Simulation summary

Task: estimate the rVV10 result for Au3SF2 (space group Immm) (+2.4% uniaxial strain along [100], other dimensions held) (remark: without LO-TO splitting).
Answer: highest-frequency Γ mode without LO–TO splitting 290 cm⁻¹

Q: What does SevenNet-0 (machine-learned potential) give for intermetallic MnRh2Al3 (space group P4/mmm) (+1.5% biaxial strain in the (001) plane) (remark: without LO-TO splitting)?
A: The highest-frequency Γ mode without LO–TO splitting is 370 cm⁻¹.

Q: What does HISS give for Z-phase TaCrN (+1% biaxial strain in the (100) plane, other dimensions held) (remark: without LO-TO splitting)?
A: The highest-frequency Γ mode without LO–TO splitting is 613 cm⁻¹.

Task: estimate the EAM (force field) result for intermetallic WFe2Ni (space group P4/mmm) (at 5 GPa) (remark: doubtful: it relaxed to a cell whose proportions differ from the given one's by over 8%; without LO-TO splitting).
Answer: highest-frequency Γ mode without LO–TO splitting 326 cm⁻¹

Task: estimate the PBEsol result for TlPF6 (space group R-3m) (+1.6% biaxial strain in the (0001) plane, other dimensions held) (remark: without LO-TO splitting).
Answer: highest-frequency Γ mode without LO–TO splitting 780 cm⁻¹

Q: What does PBEsol give for ordered Cd0.5Zn0.5Se (space group P-4m2) (-1% biaxial strain in the (001) plane) (remark: without LO-TO splitting)?
A: The highest-frequency Γ mode without LO–TO splitting is 205 cm⁻¹.

Task: estimate the HSE06 result for intermetallic La2PdCu (space group Fm-3m) (remark: without LO-TO splitting).
Answer: highest-frequency Γ mode without LO–TO splitting 101 cm⁻¹

Q: What does PET-OMAD-S (machine-learned potential) give for chalcopyrite NaPN2 (space group I-42d) (remark: without LO-TO splitting)?
A: The highest-frequency Γ mode without LO–TO splitting is 1080 cm⁻¹.

Task: estimate the PBEsol result for Ti4WZn3 (space group P4/mmm) (remark: without LO-TO splitting).
Answer: highest-frequency Γ mode without LO–TO splitting 272 cm⁻¹

Q: What does PET-OMat-S (machine-learned potential) give for SnSi4Ge2C (space group Cm) (-3% biaxial strain in the (001) plane) (remark: without LO-TO splitting)?
A: The highest-frequency Γ mode without LO–TO splitting is 721 cm⁻¹.

Task: estimate the r²SCAN+D3(BJ)-ATM result for RbClF6 (space group R-3m) (remark: without LO-TO splitting).
Answer: highest-frequency Γ mode without LO–TO splitting 584 cm⁻¹

Task: estimate the r2SCAN result for CsCd2GaSe4 (cesium cadmium gallium selenide) (space group I-42m) (remark: without LO-TO splitting).
Answer: highest-frequency Γ mode without LO–TO splitting 248 cm⁻¹

Task: estimate the rVV10 result for Zr2HfNbSe8 (zirconium hafnium niobium selenide) (space group C2/m) (+2% biaxial strain in the (100) plane) (remark: without LO-TO splitting).
Answer: highest-frequency Γ mode without LO–TO splitting 239 cm⁻¹

Q: What does MACE-MPA-0 (machine-learned potential) give for intermetallic Rh3PtAl4 (space group Pmmm) (remark: without LO-TO splitting)?
A: The highest-frequency Γ mode without LO–TO splitting is 311 cm⁻¹.

Task: estimate the PET-MAD-S 1.6 (machine-learned potential) result for Cs3F2Cl (space group P-3m1) (remark: without LO-TO splitting).
Answer: highest-frequency Γ mode without LO–TO splitting 205 cm⁻¹

Task: estimate the PBEsol result for intermetallic MnAu2 (space group Immm) (remark: without LO-TO splitting).
Answer: highest-frequency Γ mode without LO–TO splitting 189 cm⁻¹

Q: What does PBEsol give for Si5Ge3Sn2 (space group R3m) (at 1 GPa) (remark: without LO-TO splitting)?
A: The highest-frequency Γ mode without LO–TO splitting is 473 cm⁻¹.

Task: estimate the SG4 result for MgHg3S2Se2 (space group R3m) (remark: without LO-TO splitting).
Answer: highest-frequency Γ mode without LO–TO splitting 299 cm⁻¹

Q: What does SevenNet-l3i5 (machine-learned potential) give for VMoO2 (vanadium molybdenum oxide) (space group R-3m) (remark: without LO-TO splitting)?
A: The highest-frequency Γ mode without LO–TO splitting is 1041 cm⁻¹.

Q: What does HSE06 give for HfCr2N (hafnium chromium nitride) (space group P4/nmm) (on the lattice of HfV2N) (remark: without LO-TO splitting)?
A: The highest-frequency Γ mode without LO–TO splitting is 555 cm⁻¹.

Task: estimate the r2SCAN result for intermetallic MgAlIn2 (space group I-4m2) (-1.5% biaxial strain in the (001) plane) (remark: without LO-TO splitting).
Answer: highest-frequency Γ mode without LO–TO splitting 207 cm⁻¹

Q: What does r2SCAN give for ordered Ga0.25Al0.75N (space group C2/m) (remark: without LO-TO splitting)?
A: The highest-frequency Γ mode without LO–TO splitting is 751 cm⁻¹.

Q: What does HSE06 give for Cu3In3SiSe8 (space group P-4) (on the lattice of Cu3Ga3SiSe8) (remark: without LO-TO splitting)?
A: The highest-frequency Γ mode without LO–TO splitting is 459 cm⁻¹.

Task: estimate the optB88-vdW result for intermetallic NbPt2 (space group Immm) (+1.6% biaxial strain in the (001) plane) (remark: without LO-TO splitting).
Answer: highest-frequency Γ mode without LO–TO splitting 177 cm⁻¹

Q: What does PET-MAD-S 1.6 (machine-learned potential) give for Ni2CuSn (space group I4/mmm) (-1% biaxial strain in the (001) plane) (remark: without LO-TO splitting)?
A: The highest-frequency Γ mode without LO–TO splitting is 243 cm⁻¹.

Q: What does r2SCAN give for ordered KBa0.5Sr0.5I3 (space group R3) (remark: without LO-TO splitting)?
A: The highest-frequency Γ mode without LO–TO splitting is 118 cm⁻¹.

Task: estimate the HSEsol result for CdY3N (cadmium yttrium nitride) (space group Pm-3m) (remark: without LO-TO splitting).
Answer: highest-frequency Γ mode without LO–TO splitting 357 cm⁻¹

Q: What does PBEsol give for Ge4C (space group R3m) (remark: without LO-TO splitting)?
A: The highest-frequency Γ mode without LO–TO splitting is 622 cm⁻¹.

Q: What does PBEsol give for ordered Mg0.2Zn0.8Te (space group I-4m2) (remark: without LO-TO splitting)?
A: The highest-frequency Γ mode without LO–TO splitting is 294 cm⁻¹.

Task: estimate the HISS result for ScNb2Si (scandium niobium silicide) (space group P4/mmm) (on the lattice of ScNb2Al) (remark: without LO-TO splitting).
Answer: highest-frequency Γ mode without LO–TO splitting 321 cm⁻¹

Task: estimate the SOGGA result for Cd5SnS4Se2 (space group P-3m1) (remark: without LO-TO splitting).
Answer: highest-frequency Γ mode without LO–TO splitting 253 cm⁻¹

Task: estimate the HISS result for Co2HfSi2 (cobalt hafnium silicide) (space group I4/mmm) (remark: without LO-TO splitting).
Answer: highest-frequency Γ mode without LO–TO splitting 542 cm⁻¹